{"formula": "clean Rh(111)", "case": "Cl atom (bonded to Nb, and to Rh of the surface; one of 2 alike) of intact adsorbed NbCl5, coverage 1.01 per nm²", "xc": "RPBE ΔSCF on r²SCAN+rVV10 geometries", "remark": "its lab check passed, but had no case like this; at best metastable, as a reacted form is lower", "Cl 2p3/2 BE (vs. EF, one-point calibration to experiment) [eV]": 198.60}
{"formula": "gaseous HfCl3I", "case": "name: trichloroiodohafnium", "xc": "binary-encounter-Bethe (BEB) theory on Hartree-Fock orbitals with an ωB97M-V threshold", "remark": "not checked against measurements; Hartree-Fock's electronic state may differ from DFT's", "total EI cross section (12 eV) [Å²]": 0.706, "total EI cross section (15 eV) [Å²]": 2.74, "total EI cross section (20 eV) [Å²]": 7.37, "total EI cross section (30 eV) [Å²]": 12.9, "total EI cross section (50 eV) [Å²]": 16.8, "total EI cross section (70 eV) [Å²]": 17.3}
{"formula": "barium-doped tetragonal Hf₀.₅Zr₀.₅O₂ (space group P42/nmc) with Ba on 3.12% of its cation sites and compensating vacancies on 1.56% of its O sites", "case": "clamped to the polar phase's (111) plane at +3% biaxial strain, in its own lowest orientation, one quasi-random Zr16Hf15BaO63 cell", "xc": "PBEsol", "remark": "not checked against measurements; the tetragonal cell is distorted, and is tetragonal only on average", "short lattice constant of the pseudocubic cell [Å]": 5.147, "intermediate pseudocubic lattice constant [Å]": 5.173, "long-axis lattice parameter of the pseudocubic cell [Å]": 5.204}
{"formula": "(Ga, Gd)-codoped w-AlN with Ga on 12.5% and Gd on 12.5% of cation sites", "case": "stress-free, one quasi-random Al36Ga6Gd6N48 cell", "xc": "r²SCAN", "remark": "not checked against measurements", "lattice constant a [Å]": 3.208, "unit-cell parameter c [Å]": 5.119}